Calculated properties

SrSnSe2 (P4/mmm, tetragonal) by r²SCAN (remark: doubtful: the cell and its end members may not have kept one structure) -> energy relative to the composition-weighted average of SnSe and SrSe in their Fm-3m forms 17.27 meV/atom